| crystal | symmetry | system | method | remark | result |
|---|---|---|---|---|---|
| an isolated pair of neutral Mo and Au atoms | - | lowest electronic state found, classical scattering by the repulsive part of the potential, by centre-of-mass energy | scalar-relativistic PBE0 | not checked against measurements | momentum-transfer cross section (at 100 eV) 5.20 Å²; momentum-transfer cross section (at 300 eV) 3.42 Å²; momentum-transfer cross section (at 1000 eV) 2.02 Å²; momentum-transfer cross section (at 3000 eV) 1.13 Å² |
| diamond cubic silicon | Fd$\bar{3}$m | substitutional Pt impurity, charge -1, spin 1/2, about C1 symmetry | r2SCAN on HSE06 geometries | not the lowest state that a search found; the ground state is unsure | net spin on all the Pt atoms 0.21 electrons; net spin on all the Si atoms 0.79 electrons |
| bare monoclinic ZrO2(-111) | - | N atom (bonded to 2 C and Si, and to Zr of the surface) of intact adsorbed SiMe3(NMe2), coverage 0.75 per nm² | HSE06 ΔSCF on r2SCAN+rVV10 geometries | its lab check passed, but had no case like this | core-level N 1s binding energy (from the vacuum level of the adsorbate-free surface, calibrated to one measured line) 404.29 eV |
| (0001) surface of β-Si$_{3}$N$_{4}$ terminated by NH$_{2}$ (6.0 nm⁻²) and NH (6.0 nm⁻²) | - | etch step (*N)ZrF3 + H2O(g) → *NH + ZrF3(OH)(g) (H2O breaking the last Zr-N back bond; once the site has reacted with 2 HF; Zr in place of the reacting Si atom; the site also has a dative bond to *NH2), 1.50 nm² cell | rev-vdW-DF2//r2SCAN+rVV10 | not checked against measurements | adsorption energy before reaction (negative if bound) -0.48 eV; reaction energy (from the separated reactants to the separated products) 0.67 eV; reaction energy (from the separated reactants to the adsorbed products, before desorption) -0.85 eV; desorption energy of the gaseous product 1.52 eV |
| tungstenite (tungsten disulfide) | P6$_{3}$/mmc | Bi on the W site | DD-RSH-CAM | a charge may not be stable; this method missed its lab check | lowest stable charge -2 e |
| gas-phase ion-pair formation e⁻ + ZrMe4 → ZrMe3⁺ + CH3⁻ + e⁻ | - | - | ωB97M-V//ωB97X-D3(BJ) | not checked against measurements | thermochemical threshold energy at 0 K 9.46 eV |
| amorphous InGaZnO4 | - | Ga atom (bonded to 4 O; 4.00 Å from the defect) at an O vacancy (charge +2; the missing O was bonded to 3 In and 1 Zn; nearest metals Zn at 1.7 Å, In at 2.2 Å, In at 2.3 Å, Ga at 3.1 Å and Ga at 3.3 Å) | LAK on r2SCAN geometries | such values missed their lab check; a learned potential made the glass; includes a lasting rearrangement of the glass | quadrupole coupling C_Q of ⁷¹Ga 22.9 MHz |
| gaseous MoOF3 | - | 10 Pa in 100 Pa of N2 | unimolecular rate theory on r2SCAN-D4//PBE0-D3(BJ) | the same calculation in ωB97M-V missed its lab check on main-group rates | log10 of an upper bound on the total one-step unimolecular decomposition rate in s⁻¹ (100 °C) -49.4; log10 of an upper bound on the total one-step unimolecular decomposition rate in s⁻¹ (200 °C) -35.5; log10 of an upper bound on the total one-step unimolecular decomposition rate in s⁻¹ (300 °C) -26.6; log10 of an upper bound on the total one-step unimolecular decomposition rate in s⁻¹ (400 °C) -20.4 |
| As in place of one Ru atom 0.7 Å below the Ru(10-10) surface | - | As relaxes off the site | rev-vdW-DF2 | - | height of As above the clean surface's top atoms 0.56 Å; displacement of As from the lattice site 1.24 Å; distance from As to the nearest Ru 2.56 Å; Bader charge of As -0.14 e; largest displacement of a host atom 0.05 Å |
| bare amorphous Al2O3 | - | ligand transfer O* + SO2Cl2 → O-SO2Cl* + Cl*, which hands Cl to a top Al atom (originally bonded to 3 O), 1.11 nm² cell | r2SCAN+rVV10 | not checked against measurements; a higher saddle may lie on the way; one patch of a glass that a learned potential made | activation barrier (from the adsorbed state) 0.70 eV; transition-state energy (relative to the separated reactants) -0.26 eV; reverse barrier 2.49 eV; overall barrier (largest rise from any state to a later one) 0.70 eV |
| Pca2₁ ZrO$_{2}$ with 6.25% Bi on cation sites, compensated by vacancies on 1.56% of O sites | - | stress-free, one quasi-random Zr30Bi2O63 cell, uniform polarization reversal through the tetragonal structure | HSE06 on r2SCAN+rVV10 geometries | not checked against measurements | switching barrier 50.3 meV per formula unit |
| reaction SiBr* → Br* + Si* on Si-terminated HfSi(210) (axes b < c < a) | - | - | harmonic transition-state theory on RPBE//rev-vdW-DF2 | - | log10 of the forward rate constant in s⁻¹ (200 °C) 11.2; log10 of the forward rate constant in s⁻¹ (300 °C) 11.4; log10 of the forward rate constant in s⁻¹ (400 °C) 11.6; log10 of the backward rate constant in s⁻¹ (300 °C, per site at unit coverages) 6.8 |
| a-InGaZnO (In:Ga:Zn = 1:3:6) | - | O atom (neighbours Zn at 1.94 Å (which has 4 O), Zn at 2.00 Å (4 O), Zn at 2.02 Å (4 O), Zn at 2.15 Å (5 O); 2.38 Å from the defect) with the most spin in its sphere at interstitial H (charge 0; as H on metal; nearest metals Zn at 1.7 Å, Zn at 1.7 Å, Zn at 2.6 Å, Zn at 3.3 Å and Ga at 3.4 Å) | LAK on r2SCAN geometries | a learned potential made the glass; the structure isn't a minimum in HSE06; this form is never the stable one in HSE06 | isotropic ¹⁷O hyperfine coupling -50.0 MHz; principal ¹⁷O hyperfine value (smallest in size) -5.0 MHz; principal ¹⁷O hyperfine value (middle in size) -5.0 MHz; principal ¹⁷O hyperfine value (largest in size) -142 MHz |
| unimolecular decomposition of GeHI$_{2}$(g) to GeI$_{2}$(g) and H(g) | - | - | B2GP-PLYP-D3(BJ)//ωB97X-D3(BJ) | not checked against measurements | bond dissociation energy at 0 K 1.42 eV |
| the gas-phase dissociative electron attachment e⁻ + Al(O2CH)3 → Al(O2CH)2 + O2CH⁻ | - | - | PBE0-D3(BJ)//ωB97X-D3(BJ) | not checked against measurements | thermochemical threshold energy at 0 K 2.38 eV |
| the reaction SiF(CH3)3* → Si(CH3)3* + F* on W(110) | - | - | RPBE//rev-vdW-DF2 | not checked against measurements | reaction energy (each species adsorbed separately) 0.06 eV |